Computed values

Calculations on C trapped at a vacancy of Al in NiAl (space group Pm-3m) (C next to 5 Ni and 1 Al, host Ni displaced off the lattice sites) with PBEsol on rescaled r2SCAN geometries (remark: not checked against measurements; the lone vacancy reconstructs, with one Ni atom moved from its own site to a site of Al) yield a vacancy trapping energy of interstitial carbon neglecting zero-point energy (positive when trapping is favorable) of 1.32 eV and a zero-point-corrected vacancy binding energy E_bind of interstitial C (ZPE from r2SCAN, positive when binding is favorable) of 1.32 eV. With PBEsol on rescaled r2SCAN geometries, we obtain for one C atom captured by the Al monovacancy in cubic Ni₃Al (space group Pm3̄m, no. 221) (C next to 6 Ni) (remark: not checked against measurements; run without spin, though r2SCAN would give the crystal moments) a vacancy trapping energy of interstitial carbon neglecting zero-point energy (positive when trapping is favorable) of 0.17 eV and a zero-point-corrected vacancy binding energy E_bind of interstitial C (ZPE from r2SCAN, positive when binding is favorable) of 0.18 eV.